DFT results

crystal; symmetry; case; theory; result; measured
Th2Pd; I4/mcm; -; DFT (r2SCAN); r2SCAN electron-phonon resistivity at room temperature in the lowest-resistivity direction 49.77 μΩ-cm; -
Sc6Bi5Te; C2/m; -; DFT (r2SCAN); total magnetic moment per atom 0.00 μB per atom; -
Mn2Ir; Cmmm; -; DFT (r2SCAN); formation enthalpy -0.42 eV atom⁻¹; -
CaO3; Aea2; -; r2SCAN+U+rVV10; maximum directional κ_L at room temperature from the r2SCAN+U phonon Boltzmann transport equation 3.31 W/(m K); -
CdTl2GePo4; I-42m; -; r2SCAN+rVV10; total magnetic moment per atom 0.00 μB per atom; -
CaNi2Cu3; P6/mmm; -; DFT (r2SCAN); total magnetic moment per atom 0.00 μB per atom; -
cubic Laves phase CaPd2; -; (111) surface plane; DFT (r2SCAN); γ_surf 1.23 J/m2; -
CaVO2; R-3m; -; Meep, on r2SCAN+U with the gap of HSE06; "365 nm extinction ratio as a wire-grid polarizer 0.6 dB; WGP transmission T (λ = 365 nm) 95 %"; -
Sn2MoO6; Cmmm; -; hybrid DFT (HSE06); total magnetic moment per atom 0.00 μB per atom; -
Ti3Pt2Zn; P-3m1; (01-12) surface plane; DFT (r2SCAN); electron work function 4.05 eV; -
AgAsO4; C2/c; -; DD-r2SCANH with spin-orbit coupling; calculated energy band gap 3.34 eV; -
Ba2SrTeO6; R-3; -; r2SCANh; "high-frequency relative permittivity 3.51; lowest optical phonon frequency at Γ 39 1/cm; maximum zone-center phonon frequency with LO-TO splitting 745 1/cm"; -
Y3MgC; Pm-3m; -; DFT (r2SCAN); "majority-minus-minority spin polarisation of the current -73 %; minimum plasma frequency over all directions 2.11 eV; ħω_p (largest principal component) 2.11 eV; electron mean free path–resistivity product λρ_0 38.4 10⁻¹⁶ Ω m²; resistivity times electron mean free path along the axis where the product is smallest 38.4 10⁻¹⁶ Ω m²; resistivity × electron MFP, worst axis 38.4 10⁻¹⁶ Ω m²"; -
Sr3Rh4Si4; I-43m; -; DFT (r2SCAN); atomic volume 19.7 Å³/atom; -
LaThN2; R-3m; -; r2SCAN, for the best-conducting or the mean polarisation; energy of the first plasmon for the polarisation of highest conductivity or averaged over polarisations 1.96 eV; -
Ga4GeSb2S; I-42m; -; AMSET without the carriers' screening of phonons (r2SCAN's bands fitted to HSE06's, with spin-orbit coupling); "AMSET-calculated hole mobility μ_h at 600 K 90 cm²/(V s); AMSET power factor S²σ at optimal hole doping at 600 K 34.8 μW/(cm K²); AMSET-predicted Seebeck coefficient α at n_h = 10¹⁹ cm⁻³ and T = 600 K 363 uV/K; figure of merit zT at 600 K and optimal hole doping, using an assumed value of κ_l 1.00; second-best-axis μ_p at 600 K computed with AMSET 91 cm²/(V s); polar optical phonon scattering rate of holes in the pure crystal at 600 K 33.1 per ps"; -
PaSc; P-6m2; (0001) surface plane; r2SCAN+rVV10; γ_surf 1.57 J/m2; -
ScNb2O6; P42/mnm; -; r2SCAN+rVV10; "max. atomic moment 0.19 μ_B; saturation magnetic polarisation J_s 0.00 T; magnitude of the spin polarization at the Fermi level 0.00 %; energetic preference for ferromagnetism over the lowest-lying alternative ordering -11 meV per magnetic atom"; -
K8As2Te; R-3m; -; r2SCAN+rVV10; formation enthalpy -0.66 eV atom⁻¹; -
LaCu2Ga2; I4/mmm; spin-orbit: if heavy; linear response in r2SCAN; electron-phonon mass enhancement parameter λ 0.78; -
MgCdGe2P4; I-4; (116) surface plane; r2SCAN+rVV10; γ_surf 0.97 J/m2; -
lutetium cobaltite perovskite; -; (100) surface plane, treated as non-magnetic; DFT (r2SCAN); γ_surf 1.92 J/m2; -
NaInSi2O6; C2/c; -; r2SCAN+rVV10; "theoretical density 4.18 g/cm^3; ΔE vs. competing phases -28 meV atom⁻¹; E_coh per atom 5.74 eV atom⁻¹"; density 4.13 g/cm³ (pyroxene, calculated from X-ray cell)
La3In2Ga3O12; Ia-3d; -; hybrid DFT (HSE06); formation enthalpy -2.55 eV atom⁻¹; -